formula	symmetry	functional	ΔHf [eV per atom]
strontium calcium manganese oxide Sr3Ca5Mn8O24	P4/mmm, no. 123	r2SCAN+U	-2.51
Ca-In-Ga compound Ca2InGa6	P-3m1, no. 164	r2SCAN	-0.38
H4O4P2Ra	Ccce, no. 68	r2SCAN+rVV10	-1.62
Ag-Zn-Al compound Ag4Zn2Al	Cmmm, no. 65	r2SCAN	0.01
zirconium palladium phosphide Zr3Pd4P4	Pm, no. 6	r2SCAN	-1.07
Cu-Ag compound Cu3Ag	Cmmm, no. 65	r2SCAN	0.10
Ca2NiPoO6	P21/c	r2SCAN+U	-2.01
yttrium zinc neptunium oxide YZnNpO6	P-31c, no. 163	r2SCAN	-2.73
MgAgAu2Zn2	P-3m1	r2SCAN	-0.32
Mg-V-Al compound Mg16VAl12	R3m, no. 160	r2SCAN	-0.01
F6Hg3O2V	C2/m, no. 12	r2SCAN+U+rVV10	-1.87
BrF8H2Rb	C2/m, no. 12	r2SCAN	-1.57
Ir-Zn compound Ir3Zn	Imm2, no. 44	r2SCAN	-0.12
SrMgZn11	C2/m	r2SCAN	-0.12
zinc manganese oxide ZnMn3O6	P21/c, no. 14	r2SCAN+U	-1.84
AtHSr	P4/nmm, no. 129	r2SCAN+rVV10	-1.25
La-Zn-Ga-Al compound La2Zn4Ga3Al	P-4m2, no. 115	r2SCAN	-0.56
TaNi4Au	F-43m	r2SCAN	-0.24
potassium bismuth zinc oxide KBiZn4O7	P63mc, no. 186	r2SCAN	-1.52
Sc3PdAl12	P4/mmm	r2SCAN	-0.44
Ba-Sr-Ca compound Ba6Sr16Ca7	I4/mmm, no. 139	r2SCAN	0.04
rubidium copper aluminum phosphide Rb2CuAlP2	Ibam, no. 72	r2SCAN+rVV10	-0.53
Ca-La-Cu compound CaLa2Cu	P4mm, no. 99	r2SCAN	-0.01
BaAcFeO4	I4mm	r2SCAN+U	-2.86
terbium yttrium vanadium oxide TbY3V4O16	C222, no. 21	r2SCAN	-3.30
HMoO2	P21/m, no. 11	r2SCAN+U+rVV10	-1.63
lithium manganese nitride Li2Mn2N3	C2/m, no. 12	r2SCAN	-0.54
indium zirconium selenide In3ZrSe6	P21/m, no. 11	r2SCAN+rVV10	-0.84
La-Ag-In compound La2AgIn	Pmm2, no. 25	r2SCAN	-0.44
AgF6GeK	P312, no. 149	r2SCAN	-2.50
Na2TeCl5	Cmcm	r2SCAN+rVV10	-1.35
MnFeNiAl	F-43m	r2SCAN	-0.26